Ge6Nb2Ti (C222, orthorhombic), (001)-oriented surface, film 13.5 angstroms in thickness by HISS → work function 4.27 eV
RhPt4, (110) film, about 9 Å thick ({210} on the underlying cubic axes) by DFT (PBEsol) → work function 5.39 eV
Ti4GaC2As (P-6m2), (11-20) surface, 7.7 Å film by DFT (PBEsol) → work function 3.67 eV
Fe5Si4W (P4/mmm, tetragonal), (110)-oriented surface, film 7.7 angstroms in thickness by HSEsol → work function 4.83 eV
Zr3Pt3ZnAl2 (Amm2), (010) surface, 6.1 Å film by r2SCAN meta-GGA → work function 3.76 eV
PrPdGa (Pnma), (010) surface, 4.5 Å film by DFT (PBEsol) → work function 3.34 eV
AgTi4Zn (P4/mmm, tetragonal), (110)-oriented surface, film 4.2 angstroms in thickness by HSE06 hybrid DFT → work function 4.07 eV
InMg5Pt6 (Immm, orthorhombic), (001)-oriented surface, film 18.8 angstroms in thickness by DFT (PBEsol) → work function 4.22 eV
GeLa6S2Te3 (C2/m, monoclinic), (010)-oriented surface, film 6.4 angstroms in thickness by DFT-LDA → work function 2.90 eV
Cu5Pt6Sb (Immm, orthorhombic), (001)-oriented surface, film 17.8 angstroms in thickness by r2SCAN+SOC → work function 5.09 eV
Al3FeSn2Y3 (P-62m, hexagonal), (10-10)-oriented surface, film 18.6 angstroms in thickness by HSE06 hybrid DFT → work function 3.30 eV
Fe8Sn (I4/mmm), (001) surface, 3.6 Å film by HSE06 hybrid DFT (remark: doubtful) → work function 4.48 eV
Ge2PdPt3 (Pmc2_1, orthorhombic), (010)-oriented surface, film 15.2 angstroms in thickness by r2SCAN+SOC → work function 4.94 eV
LaMg2Sn2Zn2 (R-3m, rhombohedral), (11-20)-oriented surface, film 11.7 angstroms in thickness by DFT (PBEsol) → work function 3.77 eV
BaMgAg, (001) film, about 9 Å thick (on the ordered crystal's own axes) by DFT (PBEsol) → work function 2.27 eV
RhW (Pmma, orthorhombic), (100)-oriented surface, film 6.6 angstroms in thickness by r2SCAN meta-GGA → work function 4.97 eV
Al3GaN3Sb, neutral missing antimony atom in a sheet, 32-atom supercell by HISS (remark: doubtful) → work function 4.48 eV
BaNiSi, slab cut parallel to the (001) plane, thickness ≈ 8 Å, indices referred to the ordered cell by DFT (PBEsol) → work function 4.04 eV
Cu2Sn3 (R-3c), (0001) surface, 7.9 Å film by DFT-LDA → work function 4.37 eV
TiRh4Al5 (P4/mmm), (110) surface, 8.3 Å film by HISS → work function 4.57 eV
Ni2P2U (I4/mmm, tetragonal), (100)-oriented surface, film 3.7 angstroms in thickness by PBEsol+SOC → work function 4.64 eV
Pd2AuAgSn4 (P-3m1), (11-20) surface, 10.4 Å film by GAM → work function 4.21 eV
Cu3Si (tricopper silicide) (P6_3/mmc, hexagonal), (0001)-oriented surface, film 8.1 angstroms in thickness by DFT (PBEsol) (remark: doubtful) → work function 4.84 eV
Y5PtSe4 (I4/mmm), (100) surface, 6.0 Å film by HSE06 hybrid DFT → work function 2.95 eV
La2RhSe (R-3m, rhombohedral), (11-20)-oriented surface, film 6.2 angstroms in thickness by HSE06 hybrid DFT → work function 2.97 eV
CrMo4V8 (C2/m, monoclinic), (001)-oriented surface, film 9.1 angstroms in thickness by HSE06 hybrid DFT → work function 3.78 eV
AsIn3Sb2 (C2/m, monoclinic), (100)-oriented surface, film 9.1 angstroms in thickness by optB88-vdW → work function 4.45 eV
AuIn2SbSn2 (R-3m, rhombohedral), (11-20)-oriented surface, film 5.4 angstroms in thickness by r2SCAN+SOC → work function 4.04 eV
NiAs-type palladium monotelluride, (11-20)-oriented surface, film 6.2 angstroms in thickness by HSE06 hybrid DFT (remark: doubtful) → work function 4.81 eV
InPt2Sr2 (C2/c, monoclinic), (100)-oriented surface, film 19.9 angstroms in thickness by AM05 → work function 1.89 eV
In2La6N, slab cut parallel to the (111) plane, approximately 12 Å thick, indexed in the ordered unit cell, with Ga on the outermost In sites by DFT (PBEsol) → work function 2.99 eV
InPtY2 (P4/mmm, tetragonal), (110)-oriented surface, film 5.0 angstroms in thickness by r2SCAN+SOC → work function 3.26 eV